First-principles data

Formula  Symmetry  Method  Shear modulus [GPa]  Young's modulus [GPa]
Sr2BiVO6  Cmc2_1  r2SCAN  26  68